{"formula": "In3Cu", "sg": "P21/m", "case": "(010) slab, 11.8 Å film", "xc": "HSEsol", "calculated E_gap [eV]": 0.00}
{"formula": "Mo3TiS5Se3", "sg": "Cm", "case": "N on the Se site (N_Se) (site 2 of 3), 1 in 6", "xc": "r²SCAN+rVV10", "ΔE_sub [eV]": 1.45}
{"formula": "CoSeS", "sg": "P213", "case": "(001) surface, 5.6 Å film", "xc": "HSE06", "calculated E_gap [eV]": 1.46}
{"formula": "Al6MoTi", "sg": "P4/mmm", "case": "neutral N interstitial defect (N_i), 32-atom cell", "xc": "LDA", "electronic density of states near the Fermi level (within about 0.4 eV) [states/eV per atom]": 0.391}
{"formula": "Sr3Sc2O5Te", "sg": "P4/mmm", "xc": "MACE-MPA-0 (machine-learned potential)", "elastic constant C44 [GPa]": 36.94, "Hill-averaged Poisson ratio": 0.271}
{"formula": "Ti5GeSi2", "sg": "Ama2", "case": "Hf on the Ti site (Hf_Ti) (site 4 of 5), 1 in 20", "xc": "PBEsol", "electronic density of states near the Fermi level (within about 0.4 eV) [states/eV per atom]": 0.700}
{"formula": "AlZn2Y3Mg3", "sg": "P31m", "case": "neutral Al-on-Mg antisite defect (Al_Mg), 27-atom cell, from the pure elements", "xc": "LDA", "remark": "doubtful: it includes the strain energy of another functional's geometry", "defect formation energy [eV]": -0.39}
{"formula": "GaZn8Ag2", "sg": "C2/m", "case": "(100) slab, 20.1 Å film", "xc": "LDA", "remark": "doubtful", "electronic density of states near the Fermi level (within about 0.2 eV) [states/eV per atom]": 0.282}